First-principles data

Ag3Zn2F7 (I4/mmm), at 16 GPa by PBEsol => effective mass of electrons 0.40 m₀
monoclinic ordered Si0.5Ge2.5N4 (Pm, no. 6), shear strain of +3.6% between the [001] and [010] directions by LDA => effective mass of electrons 0.31 m₀
ZnAc2O4 (I4/mmm), +1% biaxial strain in the (001) plane, other dimensions held by AK13 => effective mass of electrons 0.62 m₀
trigonal Pt3Nb2S8 (P-3m1, no. 164) by LDA => effective mass of electrons 0.98 m₀
rhombohedral SrLu2HfO6 (R-3, no. 148), +2% biaxial strain parallel to (0001) by HSE06 => effective mass of electrons 0.44 m₀
trigonal SrAg2SeTe (P3m1, no. 156) by r2SCAN-L => effective mass of electrons 0.14 m₀
rhombohedral LiSc2BiO6 (R3, no. 146) by AM05 (remark: doubtful) => effective mass of electrons 1.41 m₀
titanium dioxide-B, under uniaxial strain of -1% in the [100] direction by GFN1-xTB (tight binding) (remark: doubtful) => effective mass of electrons 2.42 m₀; vs experimental value: unstrained TiO2 (anatase, I41/amd): electron mass = 1 m_e (single crystal)
NiZrO3 (R-3) by r2SCAN (remark: doubtful) => effective mass of electrons 2.40 m₀
cubic MnZnGa4O8 (F-43m, no. 216), -2% biaxial strain parallel to (111) by PBEsol => effective mass of electrons 0.22 m₀
Cs3SO4H (P-43m) by r2SCAN => effective mass of electrons 0.53 m₀
spinel cadmium aluminate, at 4 GPa by LDA => effective mass of electrons 0.32 m₀
C14H12F12I2N2 (P-1), at 2 GPa by LDA => effective mass of electrons 1.29 m₀
tetragonal Cs2CuAuCl2Br4 (I4/mmm, no. 139), ε = -3% along [100], all other strain components zero by r2SCAN => effective mass of electrons 0.23 m₀
cubic C4H12Br4FeAs (F-43m, no. 216) by rVV10 => effective mass of electrons 8.38 m₀
orthorhombic Ga2STe2 (Imm2, no. 44), under biaxial strain of +1.5% in the (100) plane, other dimensions fixed by TASK (remark: doubtful) => effective mass of electrons 0.36 m₀
Ba3GeO (Pnma) by PBEsol (remark: doubtful: the gap is so narrow that the bands may be inverted) => effective mass of electrons 0.40 m₀
orthorhombic YAuSnS3 (Cmcm, no. 63) by PBEsol => effective mass of electrons 0.34 m₀
trigonal CoTeBr (P3m1, no. 156) by HSE06 => effective mass of electrons 1.93 m₀
tetragonal Ag2Bi2ZrO4Se2 (I4/mmm, no. 139), -1.5% biaxial strain parallel to (001) by r2SCAN => effective mass of electrons 0.26 m₀
orthorhombic PbZn2O3 (Immm, no. 71), at 2.5 GPa by HSE06 => effective mass of electrons 0.81 m₀
tetragonal K2BaSiSe4 (I-42m, no. 121) by SG4 => effective mass of electrons 0.28 m₀
beta-Zn2P2O7 (C2/m) by PBEsol => effective mass of electrons 0.41 m₀
monoclinic zinc tantalate (C2, no. 5), +1.2% biaxial strain parallel to (001) by PBEsol (remark: doubtful) => effective mass of electrons 1.21 m₀
tetragonal LiSr2AuO4 (P4/mmm, no. 123), +1% biaxial strain parallel to (001) by WC => effective mass of electrons 1.00 m₀
monoclinic Mg4CdZnS6 (P2/m, no. 10) by BLYP => effective mass of electrons 0.31 m₀
zinc-blende lead telluride by r2SCAN+D3(BJ) => effective mass of electrons 0.47 m₀; vs experimental value: PbTe (halite, Fm-3m): electron mass = 0.21 m_e (density-of-states)
triclinic ordered CdSe0.5S0.25Te0.25 (P1, no. 1), P1 ordering, 80% unlike pairs by r2SCAN => effective mass of electrons 0.11 m₀
monoclinic Zn3AsCl3 (Pm, no. 6) by revTPSS => effective mass of electrons 0.24 m₀
rhombohedral MgLa2ZrO6 (R-3, no. 148), +0.5% biaxial strain parallel to (0001) by GAM (remark: doubtful) => effective mass of electrons 8.36 m₀
monoclinic FeNb2S6 (Cm, no. 8) by rVV10 (remark: doubtful) => effective mass of electrons 0.54 m₀
R-niobium pentoxide, under biaxial strain of +2% in the (010) plane, other dimensions fixed by HSE06 => effective mass of electrons 0.72 m₀; vs experimental value: Nb2O5 (α): electron mass = 4 m_e (oxygen-deficient, n-type, Seebeck effect)